With PBE0-D3(BJ)/SMD//B3LYP-D4, we obtain for the aqueous cleavage of the Sn-O bond of Sn(OH)3-OSn(OH)2CH3 (a cluster model of a tin-oxo resist) by HF2⁻ (3 further explicit waters, etchant at 1 mol/L, a path on which the metal first binds the new group) (remark: this method missed its lab check; the change with temperature is unreliable; the metal has fewer neighbors than in many solids, so may react far more easily than its film; the metal may hold too few waters; ωB97M-V's barriers on metals are below measured ones; forms with a further bridge, which can be much lower, were left out) a log10 of the Eyring rate constant per bond (s⁻¹) at 80 °C and 1 M etchant of 6.5.

Calculations on gaseous Ir(Me-amd)(C2H4)2 (name: (N,N'-dimethylacetamidinato)bis(ethylene)iridium) with G0W0@ωB97X-D3(BJ)//ωB97X-D3(BJ) (remark: not checked against measurements) yield a binding energy of occupied level 19, counted from the highest, with levels of like energy grouped of 18.7 eV, a binding energy of occupied level 20, counted from the highest, with levels of like energy grouped of 19.1 eV, a binding energy of occupied level 21, counted from the highest, with levels of like energy grouped of 21.2 eV, a binding energy of occupied level 22, counted from the highest, with levels of like energy grouped of 23.2 eV, a binding energy of occupied level 23, counted from the highest, with levels of like energy grouped of 23.9 eV and a binding energy of occupied level 24, counted from the highest, with levels of like energy grouped of 26.6 eV.

With r²SCAN, we obtain for dissolved Sc in hexagonal TiB2 (space group P6/mmm, No. 191) (rich limits set by the pure elements or spontaneous vacancies, ignoring other compounds) (remark: this method missed its lab check; may not be converged with the cell's size; this route is in doubt) an equilibrium activation energy Q for diffusion via Ti vacancies in the Ti-rich limit, measured from its lowest-energy site of 11.35 eV and an equilibrium activation energy for diffusion by the Ti vacancy mechanism, relative to its most stable site (B-rich limit) of 7.99 eV.

With r2SCAN+rVV10 on r2SCAN geometries, we obtain for an additional Tl atom in porous low-k organosilicate (SiCOH) containing two CH3 groups for every three Si (charge 0, mean over cells' lowest sites) (remark: not checked against measurements; the glass is a bond-switching model) a solution energy with bulk thallium as the reference state of 1.67 eV and a solution energy referenced to the isolated Tl atom of -0.68 eV.

With PBE0-D3(BJ)//ωB97X-D3(BJ), we obtain for the gas-phase dissociation Y(iPr-fmd)3 → Y(iPr-fmd)2 + iPr-fmd (iPr-fmd: N,N'-diisopropylformamidinato) (remark: not checked against measurements) a bond strength (BDE, 0 K) of 5.12 eV.

Calculations on the Cl-for-O substitution in amorphous Ga-Zn oxide with 1 Ga to every 2 Zn (at an O site originally bonded to Ga at 1.86 Å, Ga at 1.88 Å, Zn at 1.96 Å, Fermi level at the conduction band minimum, against ½Cl2 and ½O2) with DD-PBE0 (remark: a learned potential made the glass; not checked against measurements; one site in one model; includes a lasting rearrangement of the glass) yield a formation energy in charge state +1 of 2.90 eV and a formation energy in charge state -1 of 2.67 eV.

With LAK ΔSCF on r2SCAN geometries, we obtain for a Zn atom (neighbours O at 1.93, 1.93, 1.97 and 1.99 Å; nearest metal Ga at 3.15 Å) in a-InGaZnO (In:Ga:Zn = 4:1:1) (defect-free, quenched sample 7) (remark: not checked against measurements; a learned potential made the glass) a Zn 2p core-level binding energy shift relative to the Zn average in the defect-free film of -0.35 eV.

Calculations on an O atom (bonded to 2 Ge of the surface) of adsorbed atomic O on clean Ge(100)-p(2×2) with buckled dimers (coverage 0.78 per nm²) with HSE06 ΔSCF on r2SCAN+rVV10 geometries (remark: a bond of the surface opens) yield an O 1s core ionization energy (relative to the vacuum level of the surface with no adsorbate, calibrated using one experimental peak) of 534.66 eV.

With harmonic transition-state theory on RPBE//rev-vdW-DF2, we obtain for CH3CH2OH* → CH2CH2OH* + H* on Ru(0001) with 2.9 trimethylenemethane units per nm² preadsorbed (1.02 nm² cell, tmm: trimethylenemethane) a log10 of the forward rate constant in s⁻¹ at 200 °C of -17.9, a log10 of the forward rate constant in s⁻¹ at 300 °C of -13.0, a log10 of the forward rate constant in s⁻¹ at 400 °C of -9.5, a base-10 logarithm of the per-site reverse rate constant in s⁻¹ at 300 °C and unit coverages of 6.1 and a log10(sr) at 300 °C, with sr the reactive sticking coefficient without blocking by the layer of -29.6.

With HSE06 ΔSCF on r2SCAN geometries, we obtain for a Ga atom (neighbours O at 1.90, 1.92, 1.99 and 2.01 Å; H at 1.63 Å; nearest metal Ga at 2.84 Å; 1.63 Å from the defect) at interstitial H (charge -1; as H on metal; nearest metals Ga at 1.6 Å, Ga at 1.8 Å, Ga at 2.8 Å, In at 3.0 Å and Ga at 3.2 Å) in amorphous In-Ga-Zn oxide (In:Ga:Zn = 1:2:1) (remark: not checked against measurements; a learned potential made the glass; usually not the lowest form at this charge; without the cell's charged background, about 0.2 eV higher per unit of positive charge) a Ga 2p core-level binding energy shift relative to the Ga average in the defect-free film of -0.68 eV.

With rev-vdW-DF2, we obtain for one In atom filling a single Si vacancy 2.6 Å beneath the Si/Ti-terminated (0001) facet of Ti5Si3 an In z-coordinate relative to the top atoms of the clean slab (positive towards vacuum) of -2.53 Å, an In displacement from the ideal lattice site of 0.05 Å, a r(In–nearest Ti) of 2.69 Å, a r(In–nearest Si) of 2.99 Å, an In Bader charge of -1.23 e and a largest atomic displacement in the host lattice of 0.19 Å.

Calculations on the reaction Ge-Ge + H2S → Ge-SH + H-Ge of one molecule with one Ge-Ge bond in amorphous GeSe (at one 2.59 Å bond picked for a low transition state, with the attacked Ge bonded to 3 Se and 1 Ge, and the leaving Ge to 2 Se and 2 Ge at angles of 95°, 100° and 168° to the bond, with the molecule beside it, before it reacts) with r2SCAN+rVV10 (remark: a learned potential made the glass) yield a net atomic charge on the attacked Ge (Bader) of 0.69 e, a net atomic charge of the leaving Ge from Bader analysis of 0.56 e, a Bader charge of the molecule-derived S of 0.04 e and a Bader effective charge of the H atom that undergoes transfer of 0.00 e.